First-principles data

compound & case & functional & remark & result \\
\hline
elementary step CH3NH2* + * → CH3NH* + H* on Mo(111) & - & harmonic transition-state theory on r²SCAN+rVV10//rev-vdW-DF2 & the same calculation in rev-vdW-DF2 missed its lab check on barriers & log10 of the forward rate constant in s⁻¹ (200 °C) 5.8; log10 of the forward rate constant in s⁻¹ (300 °C) 7.0; log10 of the forward rate constant in s⁻¹ (400 °C) 7.8; log10 of the backward rate constant in s⁻¹ (300 °C, per site at unit coverages) -0.8; log10 of the reaction probability per collision from the gas (300 °C) 0.0 \\
amorphous InGaZnO_x (In/Ga/Zn molar ratio 2/3/1) & O atom (bonded to 2 Ga and 2 Zn; 2.64 Å from the defect) at interstitial H (charge -1; as H on metal; nearest metals Zn at 1.6 Å, Ga at 1.9 Å, Zn at 2.3 Å, Ga at 2.8 Å and Ga at 3.0 Å) & LAK on r²SCAN geometries & such values missed their lab check; a learned potential made the glass; usually not the lowest form at this charge; the sign means little, as η is near 1 & quadrupole coupling C_Q of ¹⁷O -1.46 MHz \\